Formula	Symmetry	System	Functional	Remark	Result
Hf$_{3}$ZrC$_{3}$N	Pm$\bar{3}$m	-	DFT-r2SCAN	-	magnetic moment per atom 0.00 μB/atom
Cm$_{3}$TaO$_{7}$	Ama2	-	DFT-r2SCAN	-	maximum atomic magnetic moment μ$_{max}$ 6.43 μB; μ_0M_s 0.00 T; E(lowest non-FM order) − E(FM) -20 meV per magnetic atom
NdAsO4	P21/c	-	DFT-r2SCAN	4f levels left out	calculated band-gap energy 5.04 eV
(1 3 $\bar{2}$)-oriented Ti$_{5}$V$_{4}$C$_{6}$ surface	C2/m	-	DFT-r2SCAN	-	WF 4.31 eV
CaNiSb	Pnma	elements: metals	DFT-r2SCAN	another defect is cheaper	ΔE for the lowest-energy site swap of two unlike atoms 3.32 eV
ThRh3	Pm-3m	-	DFT-r2SCAN	-	magnetic moment per atom 0.00 μB/atom
PtAsP	P2$_{1}$3	-	DFT-r2SCAN	-	magnetic moment per atom 0.00 μB/atom
(0 1 1)-oriented ScPt$_{2}$In$_{2}$ surface	Pmmn	-	DFT-r2SCAN	-	WF 3.56 eV
Sc4Zr3O12	R3	-	DFT-HSE06	-	calculated min. direct gap 5.64 eV; density ρ 4.41 g/cm3; signed distance to the hull of all other phases (positive above) 115 meV per atom
RbHf$_{5}$N$_{6}$	P6$_{3}$/mmc	-	DFT-r2SCAN	-	magnetic moment per atom 0.00 μB/atom
Ti$_{4}$O	Pmmm	-	DFT-r2SCAN	-	ΔH$_{f}$ -1.21 eV per atom
Cs$_{2}$BiGaGeSe$_{3}$	P$\bar{1}$	-	DFT-PBEsol	-	modulus of rigidity (G) 5 GPa; modulus of elasticity 14 GPa
La$_{3}$Ga$_{3}$Mo$_{2}$O$_{12}$	P1	-	DFT-r2SCAN	-	modulus of rigidity (G) 49 GPa; modulus of elasticity 127 GPa
Ga$_{3}$Si$_{4}$S$_{3}$	P$\bar{3}$m1	-	optB86b-vdW	-	ΔH$_{f}$ -0.38 eV per atom
Ti$_{4}$NiCd$_{4}$	I4/mmm	-	DFT-r2SCAN	-	ΔH$_{f}$ -0.11 eV per atom
Mg$_{4}$NbRh$_{4}$Al	Cmmm	-	DFT-r2SCAN	-	incompressibility 100 GPa